Calculated properties

GaSe (P-6m2) by r2SCAN+rVV10 → ω_max 310 cm-1, average phonon wavenumber 164 cm-1, ΘD from the first moment of the phonon DOS 315 K, largest phonon DOS gap 42 cm-1, zero-point energy correction 30.5 meV atom⁻¹, constant-volume specific heat capacity at 298 K 0.315 J g⁻¹ K⁻¹ [expt.: GaSe (hexagonal, P63/mmc): Debye temperature 190 K (0 K)]
Sr2AlO3F (P4/nmm) by r²SCAN → ω_max 743 cm-1, frequency of the highest longitudinal optical (LO) mode at the Γ point 743 cm-1, average phonon wavenumber 319 cm-1, ΘD from the first moment of the phonon DOS 613 K, largest phonon DOS gap 0 cm-1, zero-point energy correction 59.4 meV atom⁻¹